r²SCAN+rVV10 run on Bi24 Pd1 S48 Sb7 [P1] finished: calculated density = 5.99 g/cm³, decomposition energy (negative if stable) = 51 meV/atom, crystal binding energy relative to isolated atoms = 3.28 eV per atom
r²SCAN, Reuss's bound at 300 K run on Ti2GaN [P63/mmc] finished: r2SCAN Reuss-averaged bulk modulus at room temperature = 164.3 GPa [observed: bulk modulus = 189 GPa (anvil cell compression)]
DFT (r2SCAN) run on Os [Fm-3m] finished: net magnetic moment μ = 0.00 μB/atom
DFT (r2SCAN) run on β-BBO (barium borate) finished: formation energy = -2.89 eV per atom